Calculated properties

4H-SiC [P63mc], (10-10) surface, 10.7 Å film, hydrogen-capped
functional: PBEsol
remark: doubtful: it includes the strain energy of another functional's geometry
excess energy per unit surface area vs. the bulk and free H2 molecules: -0.012 J/m^2

Ge [Ia-3], (110) surface, 4.9 Å film, hydrogen-capped
functional: PET-OMat-S (machine-learned potential)
excess energy per unit surface area vs. the bulk and free H2 molecules: 0.270 J/m^2

BC8 Si, (0 0 1) face, H-terminated 10.0 Å slab
functional: PBE+rVV10L
remark: doubtful: it includes the strain energy of another functional's geometry
excess energy per unit surface area vs. the bulk and free H2 molecules: 0.237 J/m^2

orthorhombic SiGe [Pmm2, no. 25], (0 1 0) face, H-terminated 21.8 Å slab
functional: LDA
excess energy per unit surface area vs. the bulk and free H2 molecules: 0.072 J/m^2